compound  symmetry  system  method  computed E_gap [eV]
ScSiNO₂  Imma  -  r2SCAN  1.90
Ni4Au2CuAgPb8  C2/m  at 3 GPa  HISS  0.00
NbHf₂S₃Te₃  P3m1  biaxial ε_∥ = -3%, (0001) plane  r2SCAN+D3(BJ)  0.00
SrCs₂Se₂O₈  R3̄m  -  DD-RSH-CAM  8.79